Hf₄ZrPd (space group P4/mmm, tetragonal) by DFT (r2SCAN) → closest Hf–Pd contact distance 2.88 Å, distance between nearest hafnium atoms 3.08 Å, distance between nearest zirconium atoms 3.18 Å
TiNbSn (space group Cmcm) by DFT (r2SCAN) → d ln M/d ln V 4.08, bulk modulus (K) 133 GPa
Ba₂CaCu₂ (space group P4/mbm, tetragonal) by DFT (r2SCAN) → R at λ = 450 nm 47 %, R at λ = 550 nm 52 %, R at λ = 633 nm 59 %, R at λ = 650 nm 62 %
La₂Au₃Ga₅ (space group Ibam, orthorhombic) by DFT (r2SCAN) → orbital-resolved DOS at E_F for La 5d (eV⁻¹ per La atom) 0.76, orbital-resolved DOS at E_F for La 4f (eV⁻¹ per La atom) 0.10, orbital-resolved DOS at E_F for Au 5d (eV⁻¹ per Au atom) 0.11, orbital-resolved DOS at E_F for Ga 4s (eV⁻¹ per Ga atom) 0.046, orbital-resolved DOS at E_F for Ga 4p (eV⁻¹ per Ga atom) 0.31
KInGa₂Br₈ (space group P3̄, trigonal) by r2SCAN+rVV10 → basal-plane hole effective mass 7.0 m_e, hole effective mass along [001] 0.66 m_e
Ca₈Al₃ (space group P1̄, triclinic) by DFT (r2SCAN) → mean Bader charge on calcium atoms 1.19 e, mean Bader charge on aluminum atoms -3.18 e
Mn2C (space group P-31m) by DFT (r2SCAN) → ΔH_f -0.04 eV atom⁻¹
Rh₂NbIn (space group I4/mmm, tetragonal) by DFT (r2SCAN) → CIE L* 78, a* coordinate in CIELAB color space 0.00, b* -2, chroma (C*_ab) 2
K2PuI4Br2 (space group C2/m) by r2SCAN+U → magnetic moment 0.00 μB per atom
Ba₃GaSb₂O₉ (space group P3̄m1, trigonal) by DFT (r2SCAN) → electron occupation of the 5s subshell per antimony atom 0.9, normalized first moment of the occupied Sb 5s projected density of states about E_F -9.30 eV, electron occupation of the 5p subshell per antimony atom 1.1, normalized first moment of the occupied Sb 5p projected density of states about E_F -7.17 eV, electron occupation of the 2p subshell per oxygen atom 5.1, normalized first moment of the occupied O 2p projected density of states about E_F -4.65 eV
Mg₅Au₂Sn₂ (space group Cmce, orthorhombic) by DFT (r2SCAN) → electron occupation of the 5d subshell per gold atom 9.8, normalized first moment of the occupied Au 5d projected density of states about E_F -5.17 eV, electron occupation of the 5s subshell per tin atom 1.8, normalized first moment of the occupied Sn 5s projected density of states about E_F -7.14 eV, electron occupation of the 5p subshell per tin atom 3.6, normalized first moment of the occupied Sn 5p projected density of states about E_F -2.23 eV
Ca2CuN2 (space group I4/mmm) by DFT (r2SCAN) → ΔH_f -0.71 eV atom⁻¹